Calculations on orthorhombic BaY₃Ru [Pmma] with r²SCAN yield a V/N of 33.8 Å³ per atom.
With r2SCAN shifted to the HSE06 gap, we obtain for Ba3RhO6 [C2/m] a long-wavelength index of refraction of 2.57, an electronic part of the relative permittivity (εel) of 6.60, a 589 nm refractive index of 3.14, a long-wavelength birefringence of 0.122, an optical birefringence at 589 nm of 0.424 and a direct absorption onset at α = 1 μm⁻¹ of 1.62 eV.
With HSE06, we obtain for trigonal K₂Ga₂As₂O₇ [P3̄m1] a theoretical bandgap of 5.49 eV.
With r2SCAN+U, we obtain for monoclinic Cu₃Ni₄NbO₁₂ [Cm] a normalized volume derivative of the magnetic moment, (V/M)(dM/dV) of 0.51 and a bulk modulus of 189 GPa.
With r2SCAN + SOC, we obtain for rhombohedral Zn₂In₂S₅ [R3m] a SOC-induced valence-band spin splitting of 0.00 meV, a spin-splitting energy ΔE (CB) of 0.00 meV and a coefficient α of the linear-in-k spin splitting in the conduction band of 0.07 eV Å.
With r2SCAN+rVV10 shifted to the HSE06 gap, we obtain for monoclinic C₁₀H₁₀Br₂Cl₆N₂Sn [P2₁/c] a long-wavelength index of refraction of 1.79, an electronic part of the relative permittivity (εel) of 3.21, a 589 nm refractive index of 1.83, a long-wavelength birefringence of 0.066, an optical birefringence at 589 nm of 0.069 and an Abbe coefficient of 24.
Calculations on hexagonal Mg₃RhIn₃Ge₂ [P6̄2m] with r²SCAN yield a Rh 4d contribution to N(EF) in states per eV per Rh atom of 0.23, an In 5s contribution to N(EF) in states per eV per In atom of 0.054, an In 5p contribution to N(EF) in states per eV per In atom of 0.25, a Ge 4s contribution to N(EF) in states per eV per Ge atom of 0.019 and a Ge 4p contribution to N(EF) in states per eV per Ge atom of 0.60.
Calculations on tetragonal Fe₄Pd₁₅Bi [P4/mmm] with r²SCAN yield an enthalpy of formation of -0.16 eV/atom.